formula & space group & functional & result \\
\hline
Cs₂AgF₄ & Cmce & DFT (r2SCAN) & F a-axis RMS displacement at 298 K 0.149 Å; rms displacement of F along the b axis at 298 K 0.165 Å; 298 K rms displacement ⟨u_c²⟩^(1/2) of fluorine atoms 0.165 Å \\
PtP2O6F2 & P-3 & r2SCAN+rVV10 & 298 K rms displacement ⟨u_c²⟩^(1/2) of platinum atoms 0.089 Å; root-mean-square displacement of platinum perpendicular to the c axis at 298 K 0.061 Å; 298 K rms displacement ⟨u_c²⟩^(1/2) of phosphorus atoms 0.090 Å; root-mean-square displacement of phosphorus perpendicular to the c axis at 298 K 0.070 Å; 298 K rms displacement ⟨u_c²⟩^(1/2) of oxygen atoms 0.124 Å; root-mean-square displacement of oxygen perpendicular to the c axis at 298 K 0.085 Å \\
Sr5Au2O8 & I4/mmm & DFT (r2SCAN) & 298 K rms displacement ⟨u_c²⟩^(1/2) of strontium atoms 0.090 Å; root-mean-square displacement of strontium perpendicular to the c axis at 298 K 0.090 Å; 298 K rms displacement ⟨u_c²⟩^(1/2) of gold atoms 0.073 Å; root-mean-square displacement of gold perpendicular to the c axis at 298 K 0.069 Å; 298 K rms displacement ⟨u_c²⟩^(1/2) of oxygen atoms 0.095 Å; root-mean-square displacement of oxygen perpendicular to the c axis at 298 K 0.089 Å \\
Sm₃GaO₆ & Cmc2₁ & DFT (r2SCAN) & Sm a-axis RMS displacement at 298 K 0.066 Å; rms displacement of Sm along the b axis at 298 K 0.067 Å; 298 K rms displacement ⟨u_c²⟩^(1/2) of samarium atoms 0.065 Å; Ga a-axis RMS displacement at 298 K 0.075 Å; rms displacement of Ga along the b axis at 298 K 0.068 Å; 298 K rms displacement ⟨u_c²⟩^(1/2) of gallium atoms 0.060 Å \\
Ca2Mg5Si8O22(OH)2 & C2/m & DFT (r2SCAN) & O a-axis RMS displacement at 298 K 0.078 Å; rms displacement of O along the b axis at 298 K 0.082 Å; 298 K rms displacement ⟨u_c²⟩^(1/2) of oxygen atoms 0.079 Å \\
MgV₄O₁₀ & P1̄ & r2SCAN+U & O a-axis RMS displacement at 298 K 0.090 Å; rms displacement of O along the b axis at 298 K 0.087 Å; 298 K rms displacement ⟨u_c²⟩^(1/2) of oxygen atoms 0.088 Å \\
SrYAgTe₂S & Cmcm & r2SCAN+rVV10 & Ag a-axis RMS displacement at 298 K 0.130 Å; rms displacement of Ag along the b axis at 298 K 0.120 Å; 298 K rms displacement ⟨u_c²⟩^(1/2) of silver atoms 0.119 Å; Sr a-axis RMS displacement at 298 K 0.106 Å; rms displacement of Sr along the b axis at 298 K 0.112 Å; 298 K rms displacement ⟨u_c²⟩^(1/2) of strontium atoms 0.112 Å \\
LaAuGe & P6₃mc & DFT (r2SCAN) & 298 K rms displacement ⟨u_c²⟩^(1/2) of lanthanum atoms 0.087 Å; root-mean-square displacement of lanthanum perpendicular to the c axis at 298 K 0.092 Å; 298 K rms displacement ⟨u_c²⟩^(1/2) of gold atoms 0.112 Å; root-mean-square displacement of gold perpendicular to the c axis at 298 K 0.086 Å; 298 K rms displacement ⟨u_c²⟩^(1/2) of germanium atoms 0.127 Å; root-mean-square displacement of germanium perpendicular to the c axis at 298 K 0.080 Å \\
Ca3Bi2Te6 & R-3m & r2SCAN+rVV10 & 298 K rms displacement ⟨u_c²⟩^(1/2) of calcium atoms 0.111 Å; root-mean-square displacement of calcium perpendicular to the c axis at 298 K 0.106 Å; 298 K rms displacement ⟨u_c²⟩^(1/2) of bismuth atoms 0.126 Å; root-mean-square displacement of bismuth perpendicular to the c axis at 298 K 0.112 Å; 298 K rms displacement ⟨u_c²⟩^(1/2) of tellurium atoms 0.108 Å; root-mean-square displacement of tellurium perpendicular to the c axis at 298 K 0.102 Å \\
RbLiZn2O3 & P42/mnm & DFT (r2SCAN) & 298 K rms displacement ⟨u_c²⟩^(1/2) of oxygen atoms 0.083 Å; root-mean-square displacement of oxygen perpendicular to the c axis at 298 K 0.091 Å \\
GdScO₃ & R3̄ & DFT (r2SCAN) & 298 K rms displacement ⟨u_c²⟩^(1/2) of gadolinium atoms 0.073 Å; root-mean-square displacement of gadolinium perpendicular to the c axis at 298 K 0.071 Å; 298 K rms displacement ⟨u_c²⟩^(1/2) of scandium atoms 0.071 Å; root-mean-square displacement of scandium perpendicular to the c axis at 298 K 0.064 Å; 298 K rms displacement ⟨u_c²⟩^(1/2) of oxygen atoms 0.085 Å; root-mean-square displacement of oxygen perpendicular to the c axis at 298 K 0.079 Å \\
NbCoP & Pnma & DFT (r2SCAN) & Nb a-axis RMS displacement at 298 K 0.054 Å; rms displacement of Nb along the b axis at 298 K 0.060 Å; 298 K rms displacement ⟨u_c²⟩^(1/2) of niobium atoms 0.053 Å; Co a-axis RMS displacement at 298 K 0.060 Å; rms displacement of Co along the b axis at 298 K 0.059 Å; 298 K rms displacement ⟨u_c²⟩^(1/2) of cobalt atoms 0.063 Å \\
C2H6MnO6P2 & P-1 & r2SCAN+rVV10 & C a-axis RMS displacement at 298 K 0.109 Å; rms displacement of C along the b axis at 298 K 0.132 Å; 298 K rms displacement ⟨u_c²⟩^(1/2) of carbon atoms 0.096 Å; P a-axis RMS displacement at 298 K 0.087 Å; rms displacement of P along the b axis at 298 K 0.091 Å; 298 K rms displacement ⟨u_c²⟩^(1/2) of phosphorus atoms 0.088 Å \\
chalcopyrite ZnSnN₂ & - & DFT (r2SCAN) & 298 K rms displacement ⟨u_c²⟩^(1/2) of zinc atoms 0.080 Å; root-mean-square displacement of zinc perpendicular to the c axis at 298 K 0.077 Å; 298 K rms displacement ⟨u_c²⟩^(1/2) of tin atoms 0.065 Å; root-mean-square displacement of tin perpendicular to the c axis at 298 K 0.066 Å; 298 K rms displacement ⟨u_c²⟩^(1/2) of nitrogen atoms 0.074 Å; root-mean-square displacement of nitrogen perpendicular to the c axis at 298 K 0.073 Å \\
Sc(HCO₂)₃ & R3̄c & r2SCAN+rVV10 & 298 K rms displacement ⟨u_c²⟩^(1/2) of oxygen atoms 0.140 Å; root-mean-square displacement of oxygen perpendicular to the c axis at 298 K 0.193 Å \\
KEu₂I₅ & P2₁/c & r2SCAN+rVV10 & K a-axis RMS displacement at 298 K 0.184 Å; rms displacement of K along the b axis at 298 K 0.194 Å; 298 K rms displacement ⟨u_c²⟩^(1/2) of potassium atoms 0.226 Å; Eu a-axis RMS displacement at 298 K 0.132 Å; rms displacement of Eu along the b axis at 298 K 0.136 Å; 298 K rms displacement ⟨u_c²⟩^(1/2) of europium atoms 0.138 Å \\
La₂MgNiO₆ & R3̄ & r2SCAN+U & 298 K rms displacement ⟨u_c²⟩^(1/2) of oxygen atoms 0.093 Å; root-mean-square displacement of oxygen perpendicular to the c axis at 298 K 0.085 Å \\
Li₂TaO₃ & Immm & DFT (r2SCAN) & O a-axis RMS displacement at 298 K 0.070 Å; rms displacement of O along the b axis at 298 K 0.068 Å; 298 K rms displacement ⟨u_c²⟩^(1/2) of oxygen atoms 0.086 Å \\
KLuO₂ & R3̄m & DFT (r2SCAN) & 298 K rms displacement ⟨u_c²⟩^(1/2) of potassium atoms 0.092 Å; root-mean-square displacement of potassium perpendicular to the c axis at 298 K 0.106 Å; 298 K rms displacement ⟨u_c²⟩^(1/2) of lutetium atoms 0.073 Å; root-mean-square displacement of lutetium perpendicular to the c axis at 298 K 0.059 Å; 298 K rms displacement ⟨u_c²⟩^(1/2) of oxygen atoms 0.080 Å; root-mean-square displacement of oxygen perpendicular to the c axis at 298 K 0.075 Å \\
BaNi2P4 & Immm & DFT (r2SCAN) & P a-axis RMS displacement at 298 K 0.077 Å; rms displacement of P along the b axis at 298 K 0.076 Å; 298 K rms displacement ⟨u_c²⟩^(1/2) of phosphorus atoms 0.070 Å \\
MgZn₂S₃ & Cmc2₁ & DFT (r2SCAN) & S a-axis RMS displacement at 298 K 0.095 Å; rms displacement of S along the b axis at 298 K 0.095 Å; 298 K rms displacement ⟨u_c²⟩^(1/2) of sulfur atoms 0.097 Å \\
Ba₅Y₈Zn₄O₂₁ & I4/m & DFT (r2SCAN) & 298 K rms displacement ⟨u_c²⟩^(1/2) of oxygen atoms 0.085 Å; root-mean-square displacement of oxygen perpendicular to the c axis at 298 K 0.085 Å \\
BaZnSn & P6₃/mmc & DFT (r2SCAN) & 298 K rms displacement ⟨u_c²⟩^(1/2) of barium atoms 0.113 Å; root-mean-square displacement of barium perpendicular to the c axis at 298 K 0.110 Å; 298 K rms displacement ⟨u_c²⟩^(1/2) of zinc atoms 0.132 Å; root-mean-square displacement of zinc perpendicular to the c axis at 298 K 0.102 Å; 298 K rms displacement ⟨u_c²⟩^(1/2) of tin atoms 0.127 Å; root-mean-square displacement of tin perpendicular to the c axis at 298 K 0.090 Å \\
Rb₂LiLa(BO₃)₂ & P2₁/c & DFT (r2SCAN) & La a-axis RMS displacement at 298 K 0.077 Å; rms displacement of La along the b axis at 298 K 0.085 Å; 298 K rms displacement ⟨u_c²⟩^(1/2) of lanthanum atoms 0.084 Å; B a-axis RMS displacement at 298 K 0.094 Å; rms displacement of B along the b axis at 298 K 0.098 Å; 298 K rms displacement ⟨u_c²⟩^(1/2) of boron atoms 0.095 Å \\